Computed values

| Crystal | System | Functional | Remark | Mean Born effective charge Z*aa of Ti [e] | bb component of the Born effective charge tensor averaged over Ti sites [e] | Mean Z*cc(Ti) [e] | Mean Born effective charge Z*aa of Sn [e] | bb component of the Born effective charge tensor averaged over Sn sites [e] | Mean Z*cc(Sn) [e] |
|---|---|---|---|---|---|---|---|---|---|
| a (101) superlattice of rutile TiO2 and SnO2 | 3 and 1 cation planes in turn, stress-free, space group Pc, the ideal rutile cell's axes | PBEsol on r2SCAN+rVV10 geometries | not checked against measurements; the rutile cell can't hold a distortion that may lower it | 5.77 | 5.86 | 6.71 | 4.53 | 4.42 | 5.89 |